Within r²SCAN, oxygen vacancy with incorporated sulfur near the interface between amorphous SiO2 and the amorphous InGaZnO4 beneath it (0.7 Å from interface 2 on the amorphous InGaZnO4 side) (remark: one site in one model; one charge is only metastable; the glass itself may hold the carrier; the same calculation in HSE06 missed its lab check) is found to have a transition level above valence band of amorphous InGaZnO4 (+2/+1) of 1.57 eV. an O vacancy with extra NH, near the a-Al2O3/a-InGaZnO4 interface (0.6 Å from interface 1 on the amorphous Al2O3 side) was studied in HSE06 (remark: one site in one model; the passivant doesn't stay bonded at the defect; its depth differs with its charge; this method missed its lab check), where its transition level above valence band of amorphous InGaZnO4 (+1/0) equals 1.25 eV.